With HSE06-D3//r2SCAN+rVV10, we obtain for COS/α-cristobalite SiO2(101), surface groups: 2.4 OSiMe3 nm⁻² + 2.4 OH nm⁻² (0.61 intact molecules per nm²) (remark: not checked against measurements; one of several forms of this termination; at best metastable, as a reacted form is lower in r2SCAN+rVV10) a ΔE_ads (negative means binding) of -0.39 eV.